Simulation summary

rhombohedral IrPt3Rh4 intermetallic [R-3m], external pressure of 3 GPa by DFT-r2SCAN => ΔV/V -1.006 %
BSi2As [I-42d] by DFT-PBEsol => G_Hill 84.02 GPa, isotropic Young's modulus in the Voigt–Reuss–Hill (VRH) scheme 201.5 GPa, elastic tensor component C11 197.8 GPa, elastic tensor component C12 68.33 GPa, elastic tensor component C13 69.83 GPa, elastic tensor component C33 192.2 GPa
trigonal tantalum zirconium vanadium nitride (Ta3ZrVN5) [P3m1] by r2SCAN-L => volume per atom 10.7 Å^3/atom
rhombohedral ordered IrPTe0.75S0.25 [R3], (0001)-plane biaxial strain: +1.5% by DFT-r2SCAN => lowest optical-branch frequency at the BZ center (negative for an imaginary mode) 99.95 cm^-1
cubic Ar [Pm-3n] by r2SCAN+D3(BJ) (remark: without LO-TO splitting) => highest-frequency Γ mode without LO–TO splitting 106 cm^-1
Cs2HOCl [P21/m] by MACE-MPA-0 (machine-learned potential) => volume per atom 29.9 Å^3/atom
orthorhombic RuCoAl2 intermetallic [Cmmm] by DFT-r2SCAN => heat of formation -0.64 eV per atom
cubic calcium carbide (Ca2C) [Fm-3m] by DFT-HSE06 => lowest optical-branch frequency at the BZ center (negative for an imaginary mode) 232.9 cm^-1
rhombohedral ordered CdS0.2Se0.6Te0.2 [R3m] by DFT-PBEsol => lowest optical-branch frequency at the BZ center (negative for an imaginary mode) 21.67 cm^-1, mean phonon thermal conductivity κ_ph at a temperature of 300 K 4.390 W/(m·K), κ_L perpendicular to c at 300 K 4.674 W/(m·K), average lattice thermal conductivity of the isotopically pure crystal at 300 K 4.457 W/(m·K)
rhombohedral sodium calcium silver bromide (NaCa2AgBr6) [R3] by DFT-PBEsol (remark: doubtful) => reciprocal of the direction-averaged inverse hole effective mass 3.301 m_0
cubic Ni3Rh intermetallic [Pm-3m] by DFT-PBEsol => net magnetic moment μ 0.64 μ_B/atom
trigonal V2Zr3CN4 [P3m1] by DFT-HSE06 => calculated band gap E_g 0.00 eV